Computed values

Compound; Symmetry; Method; Remark; Energy of mixing from SiSSe and SnSSe in the P1 structure [meV/atom]
SnSi₃S₄Se₄; P1; PBEsol+D3; doubtful: it includes the strain energy of another functional's geometry; -2.391